DFT results

Formula & Case & Theory & Remark & Electric quadrupole coupling constant C_Q of the O-17 nucleus [MHz] \\
\hline
low-density amorphous InGaZnO4 (4.75 g/cm³) & O atom (bonded to 2 Ga and 1 Zn; 2.99 Å from the defect) at an O vacancy (charge +2; the missing O was bonded to 3 In and 1 Ga; nearest metals In at 2.4 Å, In at 2.6 Å, Ga at 2.7 Å, In at 3.0 Å and Zn at 3.6 Å) & LAK on r²SCAN geometries & such values missed their lab check; a learned potential made the glass; the structure isn't a minimum in HSE06; includes a lasting rearrangement of the glass & 4.38 \\
amorphous oxide with a metal composition of In:Ga:Zn = 2:1:1 & O atom (bonded to 3 In at 2.07 to 2.19 Å), non-defective cell, melt-quench realization 5 & LAK on r²SCAN geometries & such values missed their lab check; a learned potential made the glass & 4.48 \\